Calculations on the (100) surface of PtCu5 in C2/m (10.5 Å film) with r2SCAN yield a surface formation energy of 1.74 J/m^2.
With revPBE, we obtain for Co1 Lu1 Se1 Te1(11-20) surface in P3m1 (5.6 Å thick) (remark: doubtful: it includes the strain energy of another functional's geometry) a surface formation energy of 0.69 J/m^2.
With r2SCAN+rVV10, we obtain for the (001) surface of rock-salt YS in Fm-3m (11.1 Å film) (remark: doubtful: it includes the strain energy of another functional's geometry) a surface formation energy of 0.88 J/m^2.
Calculations on the (10-10) surface of NbCu in P63/mmc (6.9 Å film) with PBEsol yield a surface formation energy of 1.16 J/m^2.
Calculations on N5 Ti4 Zr1(100) surface in C2/m (13.1 Å thick) with PBEsol yield a surface formation energy of 2.85 J/m^2.
Calculations on Cd1 Hg1 Mg2 Te4(010) surface in Cm (11.7 Å thick) with PBE yield a surface formation energy of 0.23 J/m^2.
Calculations on Fe1 Ni2 Pt1(110) surface in Pmmm (6.4 Å thick) with r2SCAN (remark: doubtful: it includes the strain energy of another functional's geometry) yield a surface formation energy of 1.91 J/m^2.
With LAK, we obtain for Pb2 S1 Se1(11-20) surface in R-3m (8.5 Å thick) (remark: doubtful: it includes the strain energy of another functional's geometry) a surface formation energy of 0.24 J/m^2.
Calculations on the (110) surface of Hf in Fm-3m (18.7 Å film) with CHGNet 0.3.0 (machine-learned potential) yield a surface formation energy of 1.51 J/m^2.
With rev-vdW-DF2, we obtain for Ag2 Hg1 Si1 Te4(100) surface in I-42m (15.7 Å thick) (remark: doubtful: it includes the strain energy of another functional's geometry) a surface formation energy of 0.44 J/m^2.
Calculations on a (010)-oriented surface of LaNiC2 (lanthanum nickel carbide) in Amm2 (4.6 Å thick) with r2SCAN (remark: doubtful: it includes the strain energy of another functional's geometry) yield a surface formation energy of 1.69 J/m^2.
With rev-vdW-DF2, we obtain for Al2 As1 Sb1(11-20) surface in P3m1 (8.4 Å thick) (remark: doubtful: it includes the strain energy of another functional's geometry) a surface formation energy of 0.63 J/m^2.
With PET-OMat-S (machine-learned potential), we obtain for beta-iron tetraphosphide(001) surface in C2/c (13.7 Å thick) a surface formation energy of 0.77 J/m^2.
With PET-OMAD-S (machine-learned potential), we obtain for Ga1 In1 P2(110) surface in Pmn21 (3.6 Å thick) a surface formation energy of 0.78 J/m^2.
Calculations on Ba1 F2 I2 Sr1(010) surface in P21/m (9.1 Å thick) with LDA (remark: doubtful: it includes the strain energy of another functional's geometry) yield a surface formation energy of 0.38 J/m^2.
Calculations on the (100) surface of Ga3Al2PSb4 in Imm2 (8.5 Å film) with SevenNet-l3i5 (machine-learned potential) yield a surface formation energy of 0.47 J/m^2.